Crystal; Functional; Remark; ΔH_diss(298 K) of the bond [kJ/mol]
gas-phase reaction Ca(OtBu)2 → Ca(OtBu) + OtBu; ωB97M(2)//PBE0-D3(BJ); not checked against measurements; 399.7